DFT results

Crystal	Symmetry	System	Functional	Remark	Result
trigonal Pt2Ga2Al	P-3m1, no. 164	point defect Mn_i	DFT-r2SCAN	-	binding energy of one added Mn atom -0.34 eV; volume that one added Mn atom takes up 6.1 Å³; change of the cell's net moment with one Mn atom added 4.39 μB
orthorhombic ordered InAs0.75P0.25	Pmm2, no. 25	point defect Mn_i	r2SCAN+rVV10	with one In atom pushed out of its site, may include the filling of a band, with the framework broken	binding energy of one added Mn atom -2.12 eV